First-principles data

Q: What does r2SCAN meta-GGA give for monoclinic Na-Cd-In compound Na<sub>3</sub>CdIn (#11)?
A: The minimum over directions of the phonon-limited resistivity ρ at 300 K (r2SCAN, with SOC correction if any) is 17.32 micro-ohm cm.

Task: estimate the r2SCAN meta-GGA result for orthorhombic TiNb<sub>3</sub>C<sub>4</sub> (titanium niobium carbide) (#65).
Answer: minimum over directions of the phonon-limited resistivity ρ at 300 K (r2SCAN, with SOC correction if any) 22.05 micro-ohm cm

Q: What does r2SCAN meta-GGA give for monoclinic Sc<sub>6</sub>GeSe<sub>5</sub> (#12)?
A: The minimum over directions of the phonon-limited resistivity ρ at 300 K (r2SCAN, with SOC correction if any) is 27.53 micro-ohm cm.

Q: What does r2SCAN meta-GGA give for Ca2Al3Ge (R-3m)?
A: The minimum over directions of the phonon-limited resistivity ρ at 300 K (r2SCAN, with SOC correction if any) is 18.07 micro-ohm cm.